* gaseous MnBr(CO)5, name: bromopentacarbonylmanganese: ωB97X-D3(BJ) distance between Mn and Br 2.485 Å, minimum center–ligand bond length r(Mn–C) 1.821 Å, longest Mn–C distance from the central atom to a ligand 1.883 Å, min ∠Br-Mn-C 86 °, max. bond angle Br-Mn-C 180 °, minimum C-Mn-C angle 90 °
* gaseous MnBr(CO)5⁻, doublet, anion of: bromopentacarbonylmanganese: ωB97X-D3(BJ) distance between Mn and Br 3.015 Å, minimum center–ligand bond length r(Mn–C) 1.793 Å, longest Mn–C distance from the central atom to a ligand 1.851 Å, min ∠Br-Mn-C 81 °, max. bond angle Br-Mn-C 179 °, minimum C-Mn-C angle 89 °